First-principles data

A Hf atom occupying an Al lattice site paired with a Sc atom occupying an Al lattice site in AlN (aluminum nitride) (q = 0, S = 1/2, approximately C1 symmetry) was studied in DD-PBE0 on HSE06 geometries, where its net spin magnetization summed over all Al sites equals 0.16 electrons, its net spin magnetization summed over all Hf sites equals 0.27 electrons, its net spin magnetization summed over all N sites equals 0.26 electrons and its net spin magnetization summed over all Sc sites equals 0.31 electrons.